Simulation summary

With PBEsol, we obtain for a single Cu adatom on Mn-substituted W(110) (Mn in 1/4 of the top layer) (remark: the added element's arrangement is assumed) a nearest W neighbor distance in the transition-state geometry of the most favorable hop of 2.46 Å, a vertical distance above the clean surface's outermost atom at the saddle of the minimum-barrier hop of 2.04 Å, a q_Bader(TS), lowest-barrier hop of -0.19 e and a magnitude of the adatom's Hirshfeld spin moment at the transition state of the lowest-barrier hop of 0.00 Bohr magnetons.